First-principles data

formula & symmetry & case & measured & method & remark & E$_{vac}$ − E$_{VBM}$ [eV] \\
\hline
aluminum fluoride oxide & #59 & two-dimensional structure, 2 ML & - & PBE0@PBE & - & 9.65 \\
yttrium oxide iodide & #129 & two-dimensional structure, 1 monolayer & - & HSE06@PBE & - & 6.85 \\
Cl$_{3}$Cs$_{2}$Li (110) & #63 & d$_{slab}$ = 4.2 Å & - & PBE & - & 5.88 \\
monoclinic argentic oxide (001) & - & d$_{slab}$ = 10.7 Å & - & PBE+D3(BJ) & - & 5.78 \\
Ga3As2Sb & P3m1 & (11-20) surface, 6.2 Å film & - & PBEsol & - & 4.88 \\
BeCdSe$_{3}$Zn (11-20) & #156 & d$_{slab}$ = 7.9 Å & - & PBEsol+D3(BJ) & - & 5.81 \\
hexagonal gallium monotelluride & #194 & two-dimensional structure, 4 ML & GaTe (C2/m): ionisation energy = 4.95 eV & PBE+D3(BJ) & - & 4.61 \\
ordered WS$_{1.25}$Se$_{0.75}$ & #8 & two-dimensional structure, 1 monolayer & - & HSE06@PBE & doubtful & 5.37 \\
α-caesium chloride (110) & #221 & d$_{slab}$ = 14.4 Å & CsCl (Pm-3m): ionisation energy = 7.71 eV (photoelectric threshold) & PBEsol & - & 5.45 \\
hafnium(IV) oxide (100) & #137 & d$_{slab}$ = 7.2 Å & - & PBEsol & - & 5.96 \\
Bi2Te3 & R-3m & sheet, 2 layers & Bi2Te3 (R-3m): ionisation energy = 5.3 eV (photoemission threshold) & HSE06@PBE & - & 5.06 \\
stishovite (SiO2) & P42/mnm & (101) surface, 4.5 Å film & SiO2 (amorphous): ionisation energy = 9.4 eV & HSE06@PBE & - & 8.91 \\